{"formula": "SiO2/GaN structure with polar interfaces", "case": "Ga atom (bonded to 3 N at 1.91 to 1.93 Å and 1 Cl at 2.46 Å; bonded to the added Cl; 0.8 Å into the GaN from the interface at the Ga face (0001) of GaN) at a Ga dangling bond (backed by three N) with added Cl (charge 0; 0.1 Å into the amorphous SiO2 from the interface at the Ga face (0001) of GaN) in a stack", "xc": "HSE06 ΔSCF", "remark": "atoms' shifts narrowly missed their lab check; one small model of the interface", "Ga 2p binding energy minus its average over interior sites of the GaN without the defect [eV]": 0.69}
{"formula": "monoclinic gallia", "case": "Au atom occupying a Ga lattice site, charge -2, on the Ga site with 6 O at 1.94 to 2.07 Å, atom: Ga with 6 O at 1.87 to 2.06 Å, 3.1 Å from the defect", "xc": "PBEsol ΔSCF on r²SCAN geometries", "remark": "such values missed their lab check, which had only other elements", "ΔEB(Ga 2p) relative to the same site in the perfect lattice [eV]": -0.90, "Ga 2p core-level binding energy shift relative to the average over Ga sites in the perfect crystal [eV]": -0.96}